Calculated properties

DFT (r2SCAN) run on Ge₆SiO₈ in #216, on the lattice of Sn6SiO8 finished: min. optical phonon freq. at Γ (imag. as negative) = -164.8 cm⁻¹
PET-OMat-S (machine-learned potential) run on Hf₄CN₂ in #139 finished: min. optical phonon freq. at Γ (imag. as negative) = 123.5 cm⁻¹
B3LYP run on CdTiSeO₆ in #149, on the lattice of CdTiTeO6 finished: min. optical phonon freq. at Γ (imag. as negative) = 74.36 cm⁻¹
DFT (r2SCAN) run on MnVCo₆Si₄ in #12 finished: min. optical phonon freq. at Γ (imag. as negative) = 153.2 cm⁻¹
SevenNet-l3i5 (machine-learned potential) run on V₂In₃ in #12 (remark: doubtful: it relaxed to a cell whose proportions differ from the given one's by over 8%) finished: min. optical phonon freq. at Γ (imag. as negative) = 51.92 cm⁻¹
DFT-PBEsol run on WO₃ in #57, -1.5% uniaxial strain along [100] finished: min. optical phonon freq. at Γ (imag. as negative) = -94.02 cm⁻¹
DFT-PBEsol run on Hf4TaNbC6 in C2/m finished: min. optical phonon freq. at Γ (imag. as negative) = 112.5 cm⁻¹
DFT (r2SCAN) run on roquesite (CuInS₂), -2% biaxial strain in the (100) plane finished: min. optical phonon freq. at Γ (imag. as negative) = 69.27 cm⁻¹